{"formula": "Si4Ge3C", "sg": "P-43m", "case": "Al substituting for Si, 1 in 16", "xc": "LDA", "remark": "doubtful: it includes the strain energy of another functional's geometry", "energy of substitution [eV]": 0.03}
{"formula": "cotunnite (lead chloride)", "sg": "Pnma", "case": "Au_Pb center, 1 out of 8", "xc": "PET-OMat-S (machine-learned potential)", "remark": "doubtful: it relaxed to a cell whose proportions differ from the given one's by over 8%", "energy of substitution [eV]": 3.28}
{"formula": "TiNiSn", "sg": "I-4m2", "case": "Au substituting for Ni, under +0.75% of biaxial strain in the (001) plane, 1 in 8", "xc": "vdW-DF2", "remark": "doubtful: it includes the strain energy of another functional's geometry", "energy of substitution [eV]": 1.40}
{"formula": "AlBN2", "sg": "P3m1", "case": "Pb substituting for Al, 1 in 9", "xc": "MACE-MPA-0 (machine-learned potential)", "energy of substitution [eV]": 7.50}
{"formula": "lithium bromide", "sg": "I4/mmm", "case": "Te_Br center, +2% biaxial strain in the (001) plane, 1/16 doping", "xc": "revPBE", "remark": "doubtful: it includes the strain energy of another functional's geometry", "energy of substitution [eV]": 3.16}
{"formula": "CdZn2O3", "sg": "P3m1", "case": "In_Cd center (site 2 of 2), 1 out of 6", "xc": "PBE+D3", "remark": "doubtful", "energy of substitution [eV]": -1.22}
{"formula": "orthorhombic platinum silicide", "case": "Ni_Pt center, 1 out of 16", "xc": "SevenNet-0 (machine-learned potential)", "energy of substitution [eV]": 0.30}
{"formula": "ordered W0.5Mo0.5Si2", "sg": "P2", "case": "Ge_Si center (site 4 of 8), 1 out of 24", "xc": "rev-vdW-DF2", "remark": "doubtful: it includes the strain energy of another functional's geometry", "energy of substitution [eV]": 0.83}
{"formula": "ordered InP0.8As0.2", "sg": "Cm", "case": "Ge_P center (site 3 of 4), 1 out of 12", "xc": "PBEsol", "remark": "doubtful", "energy of substitution [eV]": 1.23}
{"formula": "ordered ZnSn0.5Ge0.5N2", "sg": "Pc", "case": "Sb_Ge center, 1 out of 4", "xc": "PET-OMat-S+D3(BJ) (machine-learned potential)", "energy of substitution [eV]": 2.14}
{"formula": "GaAlB2N4", "sg": "Cm", "case": "In substituting for Ga, 1 in 4", "xc": "PET-OMat-S (machine-learned potential)", "energy of substitution [eV]": 2.96}
{"formula": "NaLiAl2O4", "sg": "C2/m", "case": "Ag substituting for Na, 1 in 4", "xc": "PBEsol", "energy of substitution [eV]": 3.66}
{"formula": "monoclinic InGaO3", "sg": "C2/m", "case": "Ge_Ga center, 1 out of 6", "xc": "MACE-MPA-0 (machine-learned potential)", "energy of substitution [eV]": 0.90}
{"formula": "Sn2Si3CGe4", "sg": "Imm2", "case": "Al_Si center (site 3 of 3), 1 out of 9", "xc": "MACE-MPA-0 (machine-learned potential)", "energy of substitution [eV]": 0.04}
{"formula": "SrPd5", "sg": "P6/mmm", "case": "La substituting for Sr, 1 in 6", "xc": "r²SCAN", "energy of substitution [eV]": -1.36}
{"formula": "CaCuP", "sg": "P6_3/mmc", "case": "Cd_Cu center, 1 out of 8", "xc": "r²SCAN", "energy of substitution [eV]": 1.55}
{"formula": "In2GaSb3", "sg": "Cm", "case": "Cd_Ga center, 1 out of 5", "xc": "r²SCAN", "remark": "doubtful", "energy of substitution [eV]": 0.42}
{"formula": "Nb2AlC MAX phase", "sg": "P63/mmc", "case": "In substituting for Al, 1 in 8", "xc": "PBEsol", "energy of substitution [eV]": 0.44}
{"formula": "Al4P3N", "sg": "P-43m", "case": "C_P center, 1 out of 12", "xc": "PBE", "energy of substitution [eV]": 1.97}
{"formula": "Nb3B2", "sg": "P4/mbm", "case": "Cr_Nb center (6-fold site), 1 out of 18", "xc": "PBE", "energy of substitution [eV]": 1.36}
{"formula": "hafnium oxide", "sg": "Pbca", "case": "P_O center (4-fold site), 1 out of 32", "xc": "PBEsol", "energy of substitution [eV]": 9.09}
{"formula": "ScInGa2O6", "sg": "R3", "case": "Cd substituting for Ga (site 1 of 2), 1 in 8", "xc": "optB88-vdW", "remark": "doubtful: it includes the strain energy of another functional's geometry", "energy of substitution [eV]": 3.54}
{"formula": "Sc2AlN3", "sg": "P-3m1", "case": "O_N center (next to 3 Al and 3 Sc), 1 out of 12", "xc": "PBE", "remark": "doubtful: it includes the strain energy of another functional's geometry", "energy of substitution [eV]": -2.68}
{"formula": "NaNbO3", "sg": "R3c", "case": "Cd substituting for Na, 1 in 8", "xc": "LDA", "remark": "doubtful", "energy of substitution [eV]": 2.56}
{"formula": "Ge3N4", "sg": "P31c", "case": "O substituting for N (site 1 of 4), 1 in 16", "xc": "PBEsol", "energy of substitution [eV]": -0.44}
{"formula": "TiMoS3Te", "sg": "P3m1", "case": "Fe substituting for Ti, 1 in 4", "xc": "rev-vdW-DF2", "remark": "doubtful", "energy of substitution [eV]": 1.48}
{"formula": "ordered Cd0.5Hg0.25Zn0.25Te", "sg": "P3m1", "case": "Sb_Te center (next to 3 Hg and 1 Zn), 1 out of 16", "xc": "SevenNet-l3i5 (machine-learned potential)", "energy of substitution [eV]": 0.51}
{"formula": "ordered Ge0.75Si0.25", "sg": "P6_3mc", "case": "P_Ge center (next to 4 Ge), 1 out of 24", "xc": "PET-OMat-S (machine-learned potential)", "energy of substitution [eV]": 0.20}
{"formula": "ordered Ge0.625Si0.375", "sg": "P3m1", "case": "As_Ge center (site 4 of 5), 1 out of 45", "xc": "PBE", "remark": "doubtful", "energy of substitution [eV]": 0.33}
{"formula": "MgP2SnS6", "case": "Si substituting for P in a sheet, 1 in 6", "xc": "r²SCAN", "energy of substitution [eV]": -0.67}
{"formula": "Tl2PdCl4", "sg": "P4/mmm", "case": "Pb_Tl center, 1 out of 8", "xc": "PBE", "energy of substitution [eV]": 0.27}
{"formula": "ordered Si0.5Ge0.375Sn0.125", "sg": "P3m1", "case": "As_Sn center, 1 out of 4", "xc": "r²SCAN", "remark": "doubtful: it includes the strain energy of another functional's geometry", "energy of substitution [eV]": 0.02}